When Li4MgSi (P6/mmm) is calculated with r²SCAN, the average volume per atom is 16 Å3/atom.

When CaInCrSe4 (Imma) is calculated with r²SCAN, the average volume per atom is 26 Å3/atom.